crystal  space group  case  functional  remark  result
GaN  -  N vacancy paired with As substituting for N (V<sub>N</sub>–As<sub>N</sub>), energetically preferred configuration in each charge state  DD-r2SCAN  not checked against measurements  acceptor ionization energy (−/0) 3.12 eV; d(E<sub>T</sub> − E<sub>V</sub>)/dp, 0/-1 level 5 meV/GPa; d[E<sub>C</sub> − ε(0/-1)]/dP 33 meV/GPa
β-Si3N4  P63/m  C on N's site next to O on N's site, in its lowest form at each charge  HSE06  the pair may not be bound; its two charges lie on unlike sites or axes; not checked against measurements  (+/2+) level relative to the valence band maximum 0.65 eV; d(E<sub>T</sub> − E<sub>V</sub>)/dp, +2/+1 level 13 meV/GPa; d[E<sub>C</sub> − ε(+2/+1)]/dP 1 meV/GPa